## Sn3CaTe4 (Pm-3m)
DFT (PBEsol) results
remark: doubtful
E_mix (ref. SnTe and CaTe, both Fm-3m): 14.55 meV atom⁻¹